Computed values

Compound & Space group & Theory & Result \\
\hline
LaNiSb & #187 & r²SCAN & electric field gradient V$_{zz}$ at La -3.95 ×10²¹ V/m²; η of the EFG at La 0.00; modulus of the lanthanum nuclear quadrupole coupling e²Qq/h 19.7 MHz; La NQR frequency ν$_{NQR}$ (highest line) 4.22 MHz; electric field gradient V$_{zz}$ at Ni 6.33 ×10²¹ V/m²; η of the EFG at Ni 0.00 \\
ScPt2Si3 & C2/m & r²SCAN & electric field gradient V$_{zz}$ at Sc 0.96 ×10²¹ V/m²; η of the EFG at Sc 0.61; modulus of the scandium nuclear quadrupole coupling e²Qq/h 5.10 MHz; Sc NQR frequency ν$_{NQR}$ (highest line) 1.05 MHz \\